{"formula": "monoclinic ZrO2", "sg": "P21/c, No. 14", "case": "F(O)-Hf(Zr) complex, charge 0, spin 1/2, on the O site with 3 Zr at a mean 2.09 Å, about C1 symmetry, nucleus: Zr with 7 O at 2.09 to 2.28 Å, 3.37 Å from the atom with the most spin", "xc": "HSE06", "remark": "not checked against measurements", "quadrupole coupling eQVzz/h of ⁹¹Zr [MHz]": -20.1, "field-gradient asymmetry η": 0.16}